Simulation summary

[DFT (PBEsol)] Sc2WBiO8 (Cmmm): θD^el = 484.1 K
[DFT (PBEsol)] RaS3Sr2 (P-3m1): θD^el = 268.1 K
[DFT (PBEsol)] Ag5AlLa6 (Cmmm): θD^el = 150.5 K
[DFT (PBEsol)] InSe3Y (R3c): θD^el = 188.0 K
[SevenNet-l3i5 (machine-learned potential)] Co3Cu5 (P2/m): θD^el = 380.9 K
[PET-OMat-S (machine-learned potential)] Ge5S6 (C2/m): θD^el = 309.2 K
[DFT (PBEsol)] AgBi2FS3 (P2_1/m): θD^el = 171.8 K
[DFT (PBEsol)] AsBiHg (P3m1): θD^el = 141.4 K
[PET-OMat-S (machine-learned potential)] Y6PSb5 (C2/m): θD^el = 267.9 K
[DFT (PBEsol)] Y2LuScO6 (P21/c): θD^el = 503.0 K
[HSE06 hybrid DFT] Nb2Au (Fmmm): θD^el = 246.0 K
[DFT (PBEsol)] CoMo5Nb6 (Immm): θD^el = 412.3 K